Compound, Symmetry, Functional, Result, measured
CuSnN2H12O6, "P-1, triclinic", HSE06, maximum absolute site-projected moment within Cu spheres 0.73 μ_B, -
ZrPaCrO6, "P-31c, trigonal", HSE06, maximum absolute site-projected moment within Cr spheres 2.57 μ_B, -
KTi2Br8, P-1, HSE06, maximum absolute site-projected moment within Ti spheres 0.83 μ_B, -
V2PaK3O8, "C2/m, monoclinic", HSE06, maximum absolute site-projected moment within V spheres 0.66 μ_B, -
AgNa2F4, "P21/c, monoclinic", HSE06, maximum absolute site-projected moment within Ag spheres 0.60 μ_B, -
VCa2SrF8, "P2/m, monoclinic", HSE06, maximum absolute site-projected moment within V spheres 2.33 μ_B, -
Hf6CoN4, "Cmcm, orthorhombic", HSE06, maximum absolute site-projected moment within Co spheres 1.44 μ_B, -
Ni2Ca2O5, "Pbam, orthorhombic", HSE06, maximum absolute site-projected moment within Ni spheres 0.97 μ_B, -
Ra2MnB6O12, R-3, HSE06, maximum absolute site-projected moment within Mn spheres 4.34 μ_B, -
Fe6O5F7, "C2, monoclinic", HSE06, maximum absolute site-projected moment within Fe spheres 3.94 μ_B; maximum absolute site-projected moment within O spheres 0.29 μ_B, -
RhRb2O4, "C2/m, monoclinic", HSE06, maximum absolute site-projected moment within Rh spheres 0.36 μ_B; maximum absolute site-projected moment within O spheres 0.12 μ_B, -
BiScBa, "I4/mmm, tetragonal", HSE06, maximum absolute site-projected moment within Sc spheres 0.50 μ_B, -
monoclinic Na3Fe2P3O12, "C2/c, monoclinic", HSE06, maximum absolute site-projected moment within Fe spheres 4.04 μ_B, -
C4H12Cl9NW3, "P-3m1, trigonal", HSE06, maximum absolute site-projected moment within W spheres 0.65 μ_B, -
Sr2FeNbO6, I4/m, HSE06, maximum absolute site-projected moment within Fe spheres 4.06 μ_B, -
Zn3Fe9P8O32, "P-1, triclinic", HSE06, maximum absolute site-projected moment within Fe spheres 3.49 μ_B, -
MoPO4, "Cmcm, orthorhombic", HSE06, maximum absolute site-projected moment within Mo spheres 1.74 μ_B, -
SrGaIrO6, P312, HSE06, maximum absolute site-projected moment within Ir spheres 0.72 μ_B; maximum absolute site-projected moment within O spheres 0.20 μ_B, -
C12H14Cl4CuF2N2, P21/c, HSE06, maximum absolute site-projected moment within Cu spheres 0.66 μ_B, -
Ti2Te, "C2/m, monoclinic", HSE06, maximum absolute site-projected moment within Ti spheres 0.99 μ_B, -
Cu2NiGeO4, P2/m, HSE06, maximum absolute site-projected moment within Ni spheres 1.69 μ_B, -
Rb3Tl2US6, C2/m, HSE06, maximum absolute site-projected moment within U spheres 0.49 μ_B, -
Sn2CrCsBr8, "P-1, triclinic", HSE06, maximum absolute site-projected moment within Cr spheres 2.92 μ_B, -
RbMnBr3 (rubidium manganese bromide), "P63cm, hexagonal", HSE06, maximum absolute site-projected moment within Mn spheres 4.53 μ_B, "RbMnBr3 (CsNiCl3 type, P63/mmc): ordered moment = 3.6 μB (for Mn, extrapolated to 0 K, neutron diffraction)"